DFT results

- orthorhombic MoSrNaN₃ (space group Pna2₁): DFT (r2SCAN) ΔEf -0.82 eV/atom
- monoclinic BiLuLaO₂ (space group C2/m): r2SCAN+rVV10 ΔEf -2.93 eV/atom
- tetragonal BaAgO₂ (space group P4/mmm): r2SCAN+rVV10 ΔEf -1.68 eV/atom
- tetragonal Cr₂YNaO₈ (space group I4̄m2): DFT (r2SCAN) ΔEf -2.40 eV/atom
- cubic BiRhTh (space group F4̄3m): r2SCAN+rVV10 ΔEf -0.96 eV/atom
- V2O5 (space group C2/c): r2SCAN+rVV10 ΔEf -2.48 eV/atom; vs experiment: V2O5 (Pmmn): formation enthalpy -370.6 kcal/mol (298.15 K)
- NaLa3SnSe3 (space group Pm-3m): r2SCAN+rVV10 ΔEf -1.80 eV/atom
- AuGa8 (space group R-3m): DFT (r2SCAN) ΔEf 0.07 eV/atom